DFT results

Task: estimate the DFT-r2SCAN result for B on Ti's site in amorphous TiB2 (mean over sites) (remark: not checked against measurements; a learned potential made the glass; some hops don't start from their lowest state; some hops differ from the host atom's; some hops end in hardly any well; only 2 sites gave a value; sites were chosen for an easy hop of the host's atom).
Answer: Q − Q_self for the vacancy hop, with Ti as the self-diffusing atom (barrier difference less binding) -0.83 eV